Calculated properties

At the HSE06 hybrid DFT level, the (100) surface of In₅Mg₄Zn in P1̄ (t_film = 10.1 Å) shows a work function of 3.75 eV.

According to HSE06 hybrid DFT, the (10-10) surface of MgHf2Pt4Zn in R-3m (5.2 Å film) has a work function of 4.11 eV.

According to HSE06 hybrid DFT, the (101̄0) surface of AuCo₂CuSn₄ in P3̄m1 (t_film = 7.0 Å) (remark: doubtful) has a work function of 4.45 eV.

According to BLYP, the (100) surface of SrRhCoSi2 in I-4m2 (8.0 Å film) has a work function of 3.17 eV.

According to HSE06 hybrid DFT, the (110) surface of AuCaIn₂ in Cmcm (t_film = 8.4 Å) has a work function of 3.10 eV.

According to DFT (PBEsol), a (101̄1) thin film of B₂V (~8 Å thick) has a work function of 4.72 eV.

According to PBEsol+SOC, a (110) thin film of Al₅Co₂Ir₂Ni (approximately 8 Å in thickness, {101}-oriented with respect to the parent tetragonal axes) has a work function of 4.48 eV.

According to r2SCAN+rVV10+SOC, the (110) surface of Ga₂HfZn₂ in Cmcm (t_film = 7.6 Å) has a work function of 4.08 eV.

At the SG4 level, the (010) surface of Sc₃SiTe₂ in C2/m (t_film = 6.0 Å) shows a work function of 3.65 eV.

According to r2SCAN meta-GGA, the (110) surface of HfSi₄Ti in F222 (t_film = 8.4 Å) has a work function of 4.12 eV.

At the r2SCAN meta-GGA level, the (100) surface of AgW in Cmme (t_film = 9.4 Å) shows a work function of 4.06 eV.

At the r2SCAN meta-GGA level, the point defect Br(Se) in a sheet of Ge₂SeTe (+0.75% in-plane biaxial strain, 25% Br doping) (remark: doubtful) shows a work function of 3.43 eV.

At the r2SCAN meta-GGA level, the (100) surface of Al₅Mn₂V in I4/mmm (t_film = 7.6 Å) (remark: doubtful) shows a work function of 4.49 eV.

According to HSE06 hybrid DFT, the (112̄0) surface of C₄MoTa₂W in P3m1 (t_film = 5.9 Å) has a work function of 4.22 eV.

According to EV93, the (110) surface of Pt3Ni in Pmmm (8.8 Å film) has a work function of 4.82 eV.

At the HSE06 hybrid DFT level, the (010) surface of C₂NTi₃ in Immm (t_film = 6.4 Å) shows a work function of 3.63 eV.